Simulation summary

LAK ΔSCF on r2SCAN geometries gives a Zn atom (with a share of the trapped electrons; neighbours O at 1.86 and 1.99 Å; nearest metal Ga at 2.37 Å; 1.39 Å from the defect) at an O vacancy (charge 0; the missing O was bonded to 1 Ga and 3 Zn; nearest metals Zn at 1.4 Å, Ga at 1.7 Å, Zn at 2.5 Å, Zn at 2.7 Å and Zn at 2.8 Å) in amorphous gallium-zinc oxide (1:2 Ga:Zn) (remark: not checked against measurements; a learned potential made the glass) a core-level Zn 2p binding-energy shift (relative to its element's mean in the defect-free film) of 0.12 eV.